formula	symmetry	functional	max. k_t² [%]	highest effective piezoelectric coefficient d33 along any direction [pC/N]	maximum longitudinal piezoelectric stress coefficient [C m⁻²]	maximum longitudinal piezoelectric voltage coefficient [mV m/N]	hydrostatic piezoelectric strain constant [pC/N]	maximum shear piezoelectric coefficient over all crystal orientations [pC/N]
BiAcO2Se	Amm2	r2SCAN	19.8	24.3	2.20	84.7	37.7	31.2